Simulation summary

Calculations on La3Mo2O10 (#1) with r2SCAN+U and HSE06 (remark: signs depend on the cell's orientation) yield a piezoelectric modulus d21 of -0.3 pC/N, a piezoelectric modulus d22 of 5.1 pC/N, a piezoelectric modulus d23 of 0.5 pC/N, a piezoelectric modulus d24 of -0.9 pC/N, a piezoelectric modulus d25 of -0.1 pC/N and a piezoelectric modulus d26 of 9.8 pC/N.

Calculations on ZnMnTeSe (R3m) with r2SCAN+rVV10 and HSE06 (remark: signs depend on the cell's orientation) yield a piezoelectric modulus d15 of 0.9 pC/N, a piezoelectric modulus d22 of -0.8 pC/N, a piezoelectric modulus d31 of -1.0 pC/N and a piezoelectric modulus d33 of 2.2 pC/N.

Calculations on InCr(BF4)F2 (#1) with r2SCAN+U and HSE06 (remark: signs depend on the cell's orientation) yield a piezoelectric modulus d21 of 1.9 pC/N, a piezoelectric modulus d22 of 5.3 pC/N, a piezoelectric modulus d23 of -13.2 pC/N, a piezoelectric modulus d24 of -5.2 pC/N, a piezoelectric modulus d25 of 7.8 pC/N and a piezoelectric modulus d26 of -16.7 pC/N.

Calculations on AgZn2BO4 (#121) with r²SCAN (remark: signs depend on the cell's orientation) yield a piezoelectric modulus d14 of -8.3 pC/N and a piezoelectric modulus d36 of -5.5 pC/N.

With r²SCAN, we obtain for PrBS3 (#33) (remark: signs depend on the cell's orientation) a piezoelectric modulus d15 of -9.8 pC/N, a piezoelectric modulus d24 of -1.9 pC/N, a piezoelectric modulus d31 of -5.4 pC/N, a piezoelectric modulus d32 of 0.0 pC/N and a piezoelectric modulus d33 of 3.2 pC/N.

With r²SCAN, we obtain for Li2CaSiO4 (I-42m) (remark: signs depend on the cell's orientation) a piezoelectric modulus d14 of -6.2 pC/N and a piezoelectric modulus d36 of -25.2 pC/N.

Calculations on SiC (#186) with r²SCAN (remark: signs depend on the cell's orientation) yield a piezoelectric modulus d15 of 0.1 pC/N, a piezoelectric modulus d31 of 0.0 pC/N and a piezoelectric modulus d33 of 0.1 pC/N.

With r2SCAN+rVV10 and r2SCAN, we obtain for Mg2HgCdSe4 (#121) (remark: signs depend on the cell's orientation) a piezoelectric modulus d14 of -11.8 pC/N and a piezoelectric modulus d36 of -12.6 pC/N.

With r2SCAN and HSE06, we obtain for La15GdO24 (#5) (remark: signs depend on the cell's orientation) a piezoelectric modulus d34 of -0.7 pC/N and a piezoelectric modulus d36 of 0.0 pC/N.

With r²SCAN, we obtain for Zn3BeSe4 (#121) (remark: signs depend on the cell's orientation) a piezoelectric modulus d14 of 0.7 pC/N and a piezoelectric modulus d36 of 0.9 pC/N.

With r²SCAN, we obtain for Sc3AsO7 (#20) (remark: signs depend on the cell's orientation) a piezoelectric modulus d14 of -0.9 pC/N, a piezoelectric modulus d25 of -0.6 pC/N and a piezoelectric modulus d36 of -7.0 pC/N.

Calculations on Zn2SiO5 (#44) with r²SCAN (remark: signs depend on the cell's orientation) yield a piezoelectric modulus d15 of -4.5 pC/N, a piezoelectric modulus d24 of -5.3 pC/N, a piezoelectric modulus d31 of -1.3 pC/N, a piezoelectric modulus d32 of -3.2 pC/N and a piezoelectric modulus d33 of 5.2 pC/N.